DFT results

- non-crystalline HfO₂ carrying 6.7 OH per nm² of surface, surface Hf atom (bonded to 6 O, and to F of the adsorbate; 3.1 Å below the adsorbate-free surface's top heavy atom) beside reacted CF2 (turned into CHF2 (with H from the slab, on Hf and O)), adsorption density 0.84 nm⁻²: r2SCAN+rVV10 (remark: one small patch, and a learned potential made the glass; other products may be lower) distance from Hf to its nearest bonded O neighbour 2.04 angstrom, longest Hf–O bond length 2.21 angstrom, surface–adsorbate Hf–F bond length 2.46 angstrom